{"compound": "NaCuAl₂Se₄", "space_group": "No. 82", "method": "PET-MAD-S 1.6+D3(BJ) (machine-learned potential)", "shear modulus (Hill average) [GPa]": 17.56, "Young's modulus (Hill average) [GPa]": 47.52, "elastic constant C11 [GPa]": 75.29, "elastic constant C12 [GPa]": 44.23, "elastic constant C13 [GPa]": 46.41, "elastic constant C33 [GPa]": 61.97}
{"compound": "RbK₂LaBr₆", "space_group": "No. 146", "method": "DFT-PBEsol", "shear modulus (Hill average) [GPa]": 3.65, "Young's modulus (Hill average) [GPa]": 9.96, "elastic constant C11 [GPa]": 19.27, "elastic constant C12 [GPa]": 12.91, "elastic constant C13 [GPa]": 9.42}
{"compound": "ordered K₀.₅Na₀.₅LiSe", "space_group": "No. 99", "method": "DFT-PBEsol", "shear modulus (Hill average) [GPa]": 15.32, "Young's modulus (Hill average) [GPa]": 38.82, "elastic constant C11 [GPa]": 58.76, "elastic constant C12 [GPa]": 8.75, "elastic constant C13 [GPa]": 20.56}
{"compound": "Zr2AgAl", "space_group": "I4/mmm", "method": "PET-MAD-S 1.6 (machine-learned potential)", "shear modulus (Hill average) [GPa]": 41.37, "Young's modulus (Hill average) [GPa]": 109.5, "elastic constant C11 [GPa]": 143.3, "elastic constant C12 [GPa]": 66.23, "elastic constant C13 [GPa]": 92.94, "elastic constant C33 [GPa]": 148.7}
{"compound": "BaCaSn", "space_group": "No. 129", "method": "DFT-PBEsol", "shear modulus (Hill average) [GPa]": 16.42, "Young's modulus (Hill average) [GPa]": 41.40, "elastic constant C11 [GPa]": 53.63, "elastic constant C12 [GPa]": 9.53, "elastic constant C13 [GPa]": 21.00, "elastic constant C33 [GPa]": 50.07}
{"compound": "LaPtAs", "space_group": "P63/mmc", "method": "SevenNet-0 (machine-learned potential)", "shear modulus (Hill average) [GPa]": 21.90, "Young's modulus (Hill average) [GPa]": 61.10, "elastic constant C11 [GPa]": 160.2, "elastic constant C12 [GPa]": 120.8, "elastic constant C13 [GPa]": 69.58, "elastic constant C33 [GPa]": 97.54}
{"compound": "MgLaSn", "space_group": "No. 194", "method": "SevenNet-0 (machine-learned potential)", "shear modulus (Hill average) [GPa]": 15.90, "Young's modulus (Hill average) [GPa]": 42.76, "elastic constant C11 [GPa]": 85.00, "elastic constant C12 [GPa]": 49.03, "elastic constant C13 [GPa]": 36.81, "elastic constant C33 [GPa]": 41.35}
{"compound": "monoclinic ZrO₂", "space_group": "No. 14", "method": "DFT-PBEsol", "shear modulus (Hill average) [GPa]": 90.64, "Young's modulus (Hill average) [GPa]": 232.8, "energy relative to the P42/nmc structure [meV/atom]": -26.24, "Poisson's ratio (Hill average)": 0.284, "longitudinal speed of sound in a polycrystal [km/s]": 7.167, "measured": "shear modulus 96.5 GPa (monoclinic), Young's modulus 240 GPa (monoclinic, ceramic), Poisson's ratio 0.3 (monoclinic, ceramic); ZrO2 (phase not stated): longitudinal speed of sound 7020 m/s, or 7.02 km/s (ceramic, sample density 5.70 g/cm3)"}
{"compound": "CaAg₂SiSe₃S", "space_group": "No. 1", "method": "DFT-PBEsol", "remark": "doubtful: it relaxed to a cell whose proportions differ from the given one's by over 8%", "shear modulus (Hill average) [GPa]": 11.98, "Young's modulus (Hill average) [GPa]": 32.85, "highest zone-centre vibration of the computed cell [cm⁻¹]": 488.5, "energy of mixing from CaAg2SiSe4 and CaAg2SiS4 in the I222 structure [meV/atom]": 0.648, "Poisson's ratio (Hill average)": 0.371, "longitudinal speed of sound in a polycrystal [km/s]": 3.400}
{"compound": "ordered In₀.₇₅Al₀.₂₅Sb₀.₂₅As₀.₇₅", "space_group": "No. 25", "method": "DFT-PBEsol", "shear modulus (Hill average) [GPa]": 26.35, "Young's modulus (Hill average) [GPa]": 68.07, "Poisson's ratio (Hill average)": 0.291, "Vickers hardness (empirical estimate) [GPa]": 3.980, "longitudinal speed of sound in a polycrystal [km/s]": 4.126, "transverse speed of sound in a polycrystal [km/s]": 2.238}
{"compound": "MgAu₂ZnIn", "space_group": "No. 156", "method": "PET-MAD-S 1.6 (machine-learned potential)", "shear modulus (Hill average) [GPa]": 25.37, "Young's modulus (Hill average) [GPa]": 69.06, "elastic constant C11 [GPa]": 116.1, "elastic constant C12 [GPa]": 57.94, "elastic constant C13 [GPa]": 58.41, "elastic constant C33 [GPa]": 175.8}
{"compound": "Ta₄Nb₅", "space_group": "No. 164", "method": "MACE-MPA-0 (machine-learned potential)", "shear modulus (Hill average) [GPa]": 17.60, "Young's modulus (Hill average) [GPa]": 51.07, "elastic constant C11 [GPa]": 195.6, "elastic constant C12 [GPa]": 154.7, "elastic constant C13 [GPa]": 169.1, "elastic constant C33 [GPa]": 188.5}
{"compound": "NaTl₂NbSe₄", "space_group": "No. 121", "method": "PET-MAD-S 1.6 (machine-learned potential)", "shear modulus (Hill average) [GPa]": 6.09, "Young's modulus (Hill average) [GPa]": 16.62, "elastic constant C11 [GPa]": 40.41, "elastic constant C12 [GPa]": 11.42, "elastic constant C13 [GPa]": 10.74, "elastic constant C33 [GPa]": 36.22}
{"compound": "AlNbO₄", "space_group": "No. 216", "method": "BLYP", "shear modulus (Hill average) [GPa]": 20.94, "Young's modulus (Hill average) [GPa]": 58.26, "elastic constant C11 [GPa]": 107.2, "elastic constant C12 [GPa]": 80.45, "elastic constant C44 [GPa]": 28.28}
{"compound": "tetragonal SiS₂", "method": "DFT-PBEsol", "shear modulus (Hill average) [GPa]": 19.24, "Young's modulus (Hill average) [GPa]": 46.61, "elastic constant C11 [GPa]": 54.37, "elastic constant C12 [GPa]": -3.29, "elastic constant C13 [GPa]": 26.34}
{"compound": "ordered Cd₀.₅Hg₀.₅S₀.₂₅Se₀.₂₅Te₀.₅", "space_group": "No. 38", "method": "Stillinger-Weber (force field)", "shear modulus (Hill average) [GPa]": 20.53, "Young's modulus (Hill average) [GPa]": 53.93, "highest zone-centre vibration of the computed cell [cm⁻¹]": 340.1, "energy of mixing from Hg4SSeTe2 and Cd4SSeTe2 in the Amm2 structure [meV/atom]": -1.021, "Poisson's ratio (Hill average)": 0.314, "longitudinal speed of sound in a polycrystal [km/s]": 3.315}
{"compound": "BaTa₂O₆", "space_group": "No. 162", "method": "PET-OMAD-S (machine-learned potential)", "shear modulus (Hill average) [GPa]": 42.78, "Young's modulus (Hill average) [GPa]": 111.7, "elastic constant C11 [GPa]": 208.7, "elastic constant C12 [GPa]": 112.9, "elastic constant C13 [GPa]": 46.30, "elastic constant C33 [GPa]": 110.3}
{"compound": "Hg₅Zn₂Se₇", "space_group": "No. 119", "method": "DFT-PBEsol", "shear modulus (Hill average) [GPa]": 17.06, "Young's modulus (Hill average) [GPa]": 46.37, "elastic constant C11 [GPa]": 81.69, "elastic constant C12 [GPa]": 33.17, "elastic constant C13 [GPa]": 48.69, "elastic constant C33 [GPa]": 69.35}
{"compound": "Ag₂Ni₃Zn", "space_group": "No. 123", "method": "PET-OMat-S (machine-learned potential)", "shear modulus (Hill average) [GPa]": 37.34, "Young's modulus (Hill average) [GPa]": 102.5, "elastic constant C11 [GPa]": 174.4, "elastic constant C12 [GPa]": 98.11, "elastic constant C13 [GPa]": 131.0, "elastic constant C33 [GPa]": 140.3}
{"compound": "YMo₂Si₂C", "space_group": "No. 123", "method": "SevenNet-l3i5 (machine-learned potential)", "shear modulus (Hill average) [GPa]": 63.67, "Young's modulus (Hill average) [GPa]": 171.5, "elastic constant C11 [GPa]": 332.1, "elastic constant C12 [GPa]": 113.2, "elastic constant C13 [GPa]": 129.8, "elastic constant C33 [GPa]": 272.7}
{"compound": "InGaNAs", "space_group": "No. 26", "method": "DFT-PBEsol", "shear modulus (Hill average) [GPa]": 41.59, "Young's modulus (Hill average) [GPa]": 109.0, "Poisson's ratio (Hill average)": 0.310, "Vickers hardness (empirical estimate) [GPa]": 6.280, "longitudinal speed of sound in a polycrystal [km/s]": 4.968, "transverse speed of sound in a polycrystal [km/s]": 2.607}
{"compound": "Zn4In3HgAl4", "space_group": "I4mm", "method": "DFT-PBEsol", "shear modulus (Hill average) [GPa]": 23.28, "Young's modulus (Hill average) [GPa]": 62.40, "energy of mixing from ZnInAl and ZnHgAl in the P4/nmm structure [meV/atom]": 0.655, "Poisson's ratio (Hill average)": 0.340, "longitudinal speed of sound in a polycrystal [km/s]": 3.762, "transverse speed of sound in a polycrystal [km/s]": 1.851}
{"compound": "Na2ScO6Cl", "space_group": "R-3", "method": "MACE-MPA-0 (machine-learned potential)", "shear modulus (Hill average) [GPa]": 56.87, "Young's modulus (Hill average) [GPa]": 145.7, "elastic constant C11 [GPa]": 191.9, "elastic constant C12 [GPa]": 85.84, "elastic constant C13 [GPa]": 58.77, "elastic constant C33 [GPa]": 205.3}
{"compound": "V2ZnPd5", "space_group": "I4/mmm", "method": "SevenNet-l3i5 (machine-learned potential)", "shear modulus (Hill average) [GPa]": 54.97, "Young's modulus (Hill average) [GPa]": 148.1, "elastic constant C11 [GPa]": 249.8, "elastic constant C12 [GPa]": 87.14, "elastic constant C13 [GPa]": 142.3, "elastic constant C33 [GPa]": 209.1}